DFT results

Q: What does ωB97X-D3(BJ) give for gaseous SiHCl2OH?
A: The permanent electric dipole moment (μ) is 1.05 D.

Task: estimate the ωB97X-D3(BJ) result for gaseous Mo(EtCp)2.
Answer: permanent electric dipole moment (μ) 1.06 D